We ran r2SCAN ΔSCF on r2SCAN+rVV10 geometries on a C atom (in C7H20HfN3; bonded to 2 H, N and C; one of 2 alike) of the adsorbed product of the step O-Hf(NEtMe)3* + MeNH2 → O-Hf(NHMe)(NEtMe)2* + HNEtMe (earlier: Hf(NEtMe)4 binds at O-H and loses NEtMe as HNEtMe) on (101) surface of α-cristobalite SiO₂ with a single-silanol density of 4.9 nm⁻² (at a coverage of 0.61/nm²) (remark: not checked against measurements; the product may have lower forms) and found that its carbon 1s core-electron binding energy shift (ΔCEBE) from C bonded to 2 H, N and C in gaseous tetrakis(ethylmethylamino)hafnium is -0.19 eV, its initial-state part of the C 1s shift (relative to C bonded to 2 H, N and C in gaseous Hf(NEtMe)4) is 0.42 eV and its final-state (screening) part of the C 1s shift (relative to C bonded to 2 H, N and C in gaseous Hf(NEtMe)4) is -0.61 eV.